Computed values

At the r2SCAN+rVV10//rev-vdW-DF2 level, scission of SiFI3* into SiI3* and F* on Si-terminated MnP-type RhSi(011) (cell axes ordered b < a < c) (remark: the same calculation in rev-vdW-DF2 missed its lab check; the path may rise further; only an estimate, as no saddle converged; a reactant or product has no intact minimum; further bonds break past the saddle) shows an activation barrier from the adsorbed reactant of 0.42 eV and an energy of the transition state relative to the gas-phase reactant of -0.49 eV.

At the RPBE//rev-vdW-DF2 level, the reaction Ru(CH3NC(CH2)NCH3)(Me-amd)(CO)2* → Ru(Me-amd)(CO)2* + CH3NC(CH2)NCH3* on Ru(10-11) (Me-amd: N,N'-dimethylacetamidinate) shows an activation barrier from the adsorbed reactant of 0.52 eV.

According to r2SCAN+rVV10//rev-vdW-DF2, SiFI3(ads) → SiI3(ads) + F(ads) on Si-terminated NbSi2(10-12) (remark: the same calculation in rev-vdW-DF2 missed its lab check; the path may rise further; only an estimate, as no saddle converged) has an activation barrier from the adsorbed reactant of 0.39 eV and an energy of the transition state relative to the gas-phase reactant of -0.34 eV.

At the r2SCAN+rVV10//rev-vdW-DF2 level, the reaction cyclo[CH2CH2CH2CH2CH2CH]* → cyclo[CH2CH2CH2CH2CHCH]* + H* on Si-terminated TiSi(210) (axes b < c < a) (remark: the same calculation in rev-vdW-DF2 missed its lab check) shows an activation barrier from the adsorbed reactant of 0.89 eV.